CaGe3Se4 (Pm)
functional: r2SCAN+rVV10
C11: 59.1 GPa
C12: 40.4 GPa
C13: 4.9 GPa
C22: 100 GPa
C23: 9.8 GPa
C33: 110 GPa

ZrNb3Co8 (P3m1)
functional: r2SCAN meta-GGA
C11: 283 GPa
C12: 158 GPa
C13: 141 GPa
C33: 288 GPa
C44: 47.7 GPa
C14: 4.7 GPa

Zr3Pt4Sb4 (I-42m)
functional: r2SCAN meta-GGA
C11: 183 GPa
C12: 95.4 GPa
C13: 93.5 GPa
C33: 180 GPa
C44: 57.9 GPa
C66: 65.0 GPa

6H-Ba3ZnIr2O9
functional: r2SCAN meta-GGA
C11: 197 GPa
C12: 89.5 GPa
C13: 76.6 GPa
C33: 246 GPa
C44: 34.9 GPa

BaLa2(Te3O8)(TeO3)2 (C2/c)
functional: r2SCAN meta-GGA
C11: 83.0 GPa
C12: 29.5 GPa
C13: 15.6 GPa
C22: 70.7 GPa
C23: 44.9 GPa
C33: 120 GPa

YScW2C3 (Cm)
functional: r2SCAN meta-GGA
C46: -13.3 GPa

Sr2NiIr2 (Immm)
functional: r2SCAN meta-GGA
C44: 25.6 GPa
C55: 26.7 GPa
C66: 44.0 GPa

Ba2GaSe4 (P2_1/c)
functional: r2SCAN+rVV10
C44: 13.4 GPa
C55: 14.5 GPa
C66: 19.6 GPa
C15: -7.1 GPa
C25: -1.8 GPa
C35: 5.5 GPa

Sr(BH4)2 (Pbcn)
functional: r2SCAN meta-GGA
C11: 29.2 GPa
C12: 19.4 GPa
C13: 16.2 GPa
C22: 35.2 GPa
C23: 18.6 GPa
C33: 43.5 GPa

Ba3InGaSi2 (Imm2)
functional: r2SCAN meta-GGA
C44: 21.2 GPa
C55: 14.2 GPa
C66: 31.9 GPa

Ba4TiP4 (P-43n)
functional: r2SCAN+rVV10
C11: 81.0 GPa
C12: 27.5 GPa
C44: 16.3 GPa

Ba2CuIrO6 (I4/m)
functional: r2SCAN meta-GGA
C11: 265 GPa
C12: 82.7 GPa
C13: 96.1 GPa
C33: 117 GPa
C44: 58.5 GPa
C66: 50.0 GPa

Ca2Au2In3Al (Cm)
functional: r2SCAN meta-GGA
C46: -0.2 GPa

Sr2Si2Se5 (P21/c)
functional: r2SCAN+rVV10
C46: -3.1 GPa

Y4Co4Ga (C2/m)
functional: r2SCAN meta-GGA
C11: 92.2 GPa
C12: 64.5 GPa
C13: 60.9 GPa
C22: 139 GPa
C23: 60.1 GPa
C33: 122 GPa

CaLa2CoO6 (P-1)
functional: r2SCAN+U
C24: 22.1 GPa
C25: 13.2 GPa
C26: -17.4 GPa
C34: -21.8 GPa
C35: -13.9 GPa
C36: -0.9 GPa